Simulation summary

compound & space group & case & method & remark & result \\
\hline
OH-terminated SiO₂(101) (α-cristobalite, single silanols, 4.9 OH nm⁻²) & - & etch step (*O)3Si(CF3) + HF(g) + H2O(g) → (*O)3SiF + CHF3(g) + H2O(g) (HF replacing CF3, with H2O as the proton's relay), computational cell spanning 1.63 nm² in the surface plane & rev-vdW-DF2//r2SCAN+rVV10 & not checked against measurements & net energy change from isolated reactants to isolated products -1.69 eV \\
alpha-Al₂O₃ & R3̄c & calcium–copper complex (Ca_Al–Cuᵢ), charge +1, spin 1/2, about C1 symmetry, nucleus: Ca with 6 O at 2.06 to 2.31 Å, part of the defect, 3.86 Å from the atom with the most spin & hybrid DFT (HSE06) & - & quadrupole coupling constant e²qQ/h of ⁴³Ca -4.10 MHz; EFG asymmetry parameter η 0.17; net spin within the atom's Voronoi cell 0.002 electrons; d-projected spin magnetization within the atom's PAW sphere 0.001 electrons \\
amorphous indium zinc oxide with an atomic In:Zn ratio of 1:3 & - & O atom (bonded to 1 In and 3 Zn at 1.91 to 2.19 Å), defect-free quenched configuration #6 & LAK on r2SCAN geometries & such values missed their lab check; a learned potential made the glass & ¹⁷O QCC (C_Q) 2.02 MHz \\
wurtzite AlN & P6₃mc & boron–vacancy complex (B_Al–Va_N), net magnetization 1 μB (q = +2), 0 μB (q = +1) & DD-r2SCAN & such values missed their lab check & free-to-bound emission linewidth at 0 K (electron capture in charge state +2) 0.57 eV; 0 K emission peak width (FWHM) for capture of a VBM hole by the +1 charge state 0.57 eV \\
the reaction SiH2Cl2* → SiHCl2* + H* on Si-terminated NbSi2(10-12) precovered with 7.8 CH3O per nm² & - & 1.53 nm² cell & rev-vdW-DF2 & not checked against measurements; the surface itself rearranges; an adsorbed state may be short-lived; it may split as it lands & reaction energy relative to isolated adsorbed species, without coadsorbate interactions 0.72 eV \\
zinc-blende AlSb & - & interstitial iron, charge state +1, 3 unpaired electrons, free-carrier scattering neglected & PBEsol (partly with r2SCAN force constants) + T-matrix and Boltzmann transport & the same calculation in r2SCAN missed its lab check on dopants that give free carriers; the defect's scattering is probably a little low; leaves out scattering by the defect's spin or reorientation; sensitive to a small gap between the defect's levels & 300 K lattice thermal conductivity at a defect density of 1E17 cm-3 40.7 W/m-K; lattice thermal conductivity at 300 K for a defect concentration of 1 × 10¹⁸ cm⁻³ 40.2 W/m-K; lattice thermal conductivity at 300 K for a defect concentration of 1 × 10¹⁹ cm⁻³ 36.1 W/m-K; lattice thermal conductivity (LTC) with 1 × 10^20 defects/cm^3 at T = 300 K 22.5 W/m-K; phonon thermal conductivity at 300 K and a defect density of 1 × 10²¹ cm⁻³ 9.21 W/m-K \\
wurtzite GaN & P6₃mc & gallium-site rhodium, charge +1, spin 1/2, about C1 symmetry, nucleus: N with 3 Ga at 1.94 to 1.99 Å and 1 Rh at 1.98 Å, 1.98 Å from the atom with the most spin & hybrid DFT (HSE06) & - & smallest-magnitude principal value of the ¹⁴N hyperfine tensor 8.98 MHz; ¹⁴N principal hyperfine coupling constant (middle by magnitude) 11.1 MHz; principal ¹⁴N hyperfine coupling constant of largest magnitude 31.9 MHz; core contribution to A_iso(¹⁴N) -6.12 MHz \\
4H-CSi & - & nitrogen–nitrogen complex (N_C–N_C), lowest-energy configuration for each charge state & hybrid DFT (HSE06) & not checked against measurements & ΔE^f (q = 0, hydrostatic, ΔV/V0 = -1.5%) -20 meV; ΔE^f (q = 0, hydrostatic, ΔV/V0 = +1.5%) 12 meV; change in defect formation energy at -2% biaxial strain in the (001) plane for charge state 0 30 meV; formation energy at -1% strain under [100] uniaxial stress relative to the unstrained crystal, charge state 0, energetically most favourable orientation -52 meV \\
Li_i in amorphous TeO₂ & - & net charge +1, Fermi energy at midgap, cell average over ground-state sites & HSE06 on r2SCAN geometries & not checked against measurements; a learned potential made the glass & solution energy referenced to the isolated Li atom -4.46 eV \\
BCl₃ adsorption complex on graphite(0001) & - & molecularly adsorbed at 0.77 per nm² & r2SCAN+rVV10 & not checked against measurements & Ead (negative values indicate attraction to the surface) -0.42 eV \\
elementary step CH₂CHCH₂(ads) → CH₂CHCH(ads) + H(ads) on SiCl-precovered (5.7 nm⁻²) δ-Ni₂Si(100) with Ni termination, indexed in the b < a < c setting & - & 1.05 nm² of surface per periodic cell & r2SCAN+rVV10//rev-vdW-DF2 & not checked against measurements; the layer rearranges into a higher form than its reference, and a lower one may exist & reaction energy relative to isolated adsorbed species, without coadsorbate interactions 0.44 eV \\
zircon-type O₄SiZr & - & nitrogen–phosphorus complex (N_O–P_Si), lowest-energy configuration for each charge state & hybrid DFT (HSE06) & the supercell may bias an open shell's anisotropy; not checked against measurements & ∂E^f/∂ε_biax, (001) plane, tensile ε > 0, q = +1, EF = VBM -39 meV/%; strain derivative of the defect formation energy for uniaxial stress along [100] (tensile strain positive), charge state +1, EF at the VBM, minimum over defect orientations -33 meV/%; upper limit over orientations of the formation energy vs. tensile strain slope, uniaxial stress along [100], charge +1, Fermi energy at the valence band edge -4 meV/% \\
reaction Ir(EtCp)(CO)2* → Ir(cyclo[C(CHCH3)CHCHCHCH])(CO)2* + H* on Ir(111) precovered with 1.9 (EtCp) per nm² & - & 1.61 nm² of surface per periodic cell & harmonic transition-state theory on optB88-vdW//rev-vdW-DF2 & the same calculation in rev-vdW-DF2 missed its lab check on clean surfaces' barriers; an adsorbate's ring lies on the surface, and has nearly left its metal; may be too fast, as any rise to the separated fragments isn't counted & log10 of the forward rate constant in s⁻¹ at 200 °C 9.9; log10 of the forward rate constant in s⁻¹ at 300 °C 10.5; log10 of the forward rate constant in s⁻¹ at 400 °C 11.0 \\
a free-standing (011) film of 8 cation layers cut from monoclinic (P21/c) Hf0.5Zr0.5O2 & - & Hf and Zr in alternate planes, with 1 × (3 O replaced by 2 N) on each face per 38 Å² cell & LDA on r2SCAN+rVV10 geometries & not checked against measurements & E_surf (mean of both faces, relative to the crystal and free NH3 and H2O at 0 K) 3.78 J/m2; energy with respect to the bulk monoclinic (P21/c) phase and isolated NH₃ and H₂O molecules at 0 K 1108.4 meV per cation; reaction energy per 3 O replaced by 2 N in the bare film, consuming NH₃ and releasing H₂O (negative if favorable) 4.744 eV; vacuum-level difference ΔE_vac between the two sides (absolute value) 0.04 eV \\
the reaction SiBr3CH3* → SiBr3* + CH3* on Si-terminated TiSi(210) (axes b < c < a) & - & - & harmonic transition-state theory on rev-vdW-DF2 & this method missed its lab check on barriers; only an estimate, as no saddle converged & log10 of the forward rate constant in s⁻¹ at 200 °C 6.2; log10 of the forward rate constant in s⁻¹ at 300 °C 7.4; log10 of the forward rate constant in s⁻¹ at 400 °C 8.2; log₁₀(k_−1/s⁻¹), reverse step, per site with θ = 1 for each reacting adsorbate, T = 300 °C 0.5; log10 of the reaction probability per incident gas molecule at 300 °C -2.9 \\
vapor-phase oxidative addition (OA) step RuCl₂(CO)₂ + HI → RuHCl₂I(CO)₂ & - & - & transition-state theory with Eckart tunneling on PW6B95-D3(BJ)//ωB97X-D3(BJ) & the same calculation in ωB97M-V missed its lab check on rates; one step's saddle wasn't found in DFT; may be far slower at low pressure & log₁₀ of the second-order rate constant (cm³ molecule⁻¹ s⁻¹) in the infinite-pressure limit at 100 °C -21.1; log₁₀ of the second-order rate constant (cm³ molecule⁻¹ s⁻¹) in the infinite-pressure limit at 200 °C -19.4; log₁₀ of the second-order rate constant (cm³ molecule⁻¹ s⁻¹) in the infinite-pressure limit at 300 °C -18.2; log₁₀ of the second-order rate constant (cm³ molecule⁻¹ s⁻¹) in the infinite-pressure limit at 400 °C -17.4 \\
N₃Nb₄ & I4/mmm & one Cl atom captured by the Nb monovacancy, minimum-energy site among the crystallographically distinct Nb positions & DFT (r2SCAN) & not checked against measurements & log₁₀ cv for 50% Cl trapping at 100 °C (cv in vacancies per host atom) -38.5; log₁₀ cv for 50% Cl trapping at 400 °C (cv in vacancies per host atom) -21.8; log₁₀ cv for 50% Cl trapping at 800 °C (cv in vacancies per host atom) -14.0 \\
the reaction Al(C2H5)2Cl* → Al(C2H5)2* + Cl* on Al/Cu-terminated θ-CuAl2(101) & - & - & harmonic transition-state theory on optB88-vdW//rev-vdW-DF2 & the same calculation in rev-vdW-DF2 missed its lab check on barriers & log10 of the forward rate constant in s⁻¹ at 200 °C 11.3; log10 of the forward rate constant in s⁻¹ at 300 °C 11.5; log10 of the forward rate constant in s⁻¹ at 400 °C 11.7; log₁₀(k_−1/s⁻¹), reverse step, per site with θ = 1 for each reacting adsorbate, T = 300 °C 12.5; log10 of the reaction probability per incident gas molecule at 300 °C 0.0 \\
hexagonal La2O3 & P-3m1 & B migration by the interstitial mechanism, path: the lowest for long-range travel within one plane, charge -1 & hybrid DFT (HSE06) & a change of spin could lower the barrier; a rival form or path lies close; not checked against measurements & migration volume ΔVm = ∂Em/∂P -12.3 Å³ \\
aqueous reaction with reactants HBr and AlCl₂(AsH₂)(H₂O) and products AsH₃ and AlBrCl₂(H₂O) & - & non-ionized species at 1 mol·L⁻¹ in pure water, solvent not modeled explicitly & ωB97M-V/SMD//B3LYP-D4 & checked against only a few measurements & ΔG of reaction (25 °C) -106.5 kJ mol⁻¹; electronic reaction energy -105.1 kJ mol⁻¹ \\
reaction AlH3(N(CH3)3)* → AlH2(N(CH3)3)* + H* on Ru(0001) precovered with 2.5 acac per nm² & - & 1.59 nm² cell, acac: acetylacetonate & r2SCAN+rVV10//rev-vdW-DF2 & the same calculation in rev-vdW-DF2 missed its lab check on clean surfaces' barriers & activation energy from the adsorbed reactant 0.31 eV; saddle-point energy with respect to the gaseous reactant -3.37 eV \\
gaseous CHCl2I & - & name: dichloroiodomethane & binary-encounter-Bethe (BEB) theory on Hartree-Fock orbitals with an ωB97M-V threshold & this method missed its lab check & peak electron-impact total ionization cross section (TICS) 13.1 Å² \\
thermal ALD of IrAl on Al/Ir-terminated IrAl(110) from Ir(C2H4)2Cp, then Al(CH3CH(CH2)CH3)3 & - & doses: 10 Pa for 2 s then 100 Pa for 10 s, with 5 s purges & a mean-field microkinetic model on rev-vdW-DF2 (worse than guessing on published processes) & this model missed its lab check; the model has no sink for the precursor's carbon, so any that stays limits growth; no growth of IrAl; that may be false, as this functional puts deposition too far uphill & net areal density of Al atoms added per cycle at 100 °C 0.00 atoms/nm²; net areal density of Ir atoms added per cycle at 100 °C 0.00 atoms/nm² \\
(101̄0)-oriented β-Si₃N₄ covered by NH₂ and NH species at respective areal densities of 4.5 and 4.5 per nm² & - & etch step (*N)3SiF + HCl(g) → (*N)2SiClF + *NH (HCl breaking the Si-N back bond), computational cell spanning 1.32 nm² in the surface plane & r2SCAN+rVV10 & this method missed its lab check on barriers; a higher saddle may lie on the way; a proton is already shared or passed in the adsorbed state & forward barrier from the adsorbed state 2.18 eV \\